Calculations on KTlPdClBr3 (Pm) with PBEsol yield an incompressibility of 14 GPa.
Calculations on Cs2PbCl2At2 (I4/mmm) (pressurized to 3 GPa) with PBEsol yield a mean atomic volume of 38 Å³ per atom.
Calculations on Al3BN4 (P-43m) with r2SCAN yield a static dielectric constant κ of 10.
With r2SCAN, we obtain for wurtzite BeS (biaxially strained by -0.75% in the (11-20) plane) a lattice strain perpendicular to the (11-20) planes of 0.370 %.
Calculations on Na3In2GaO6 (P-31m) (-2% strain applied along the [0001] axis) with r2SCAN+rVV10+SOC yield a computed min. direct gap of 3.071 eV.
With HSE06, we obtain for YGeS (P4/nmm) a ΔHf of -1.5 eV/atom.
Calculations on Cd2Zn2S3Te (R3m) (biaxially strained by -2% in the (0001) plane) with HSE06 yield a computed band gap Eg of 0.4 eV.
Calculations on Sn7C (Pm) ([001]–[010] shear strain: +3.6%) with PBEsol (remark: without LO-TO splitting) yield a highest Γ-point phonon frequency of 523 cm^-1.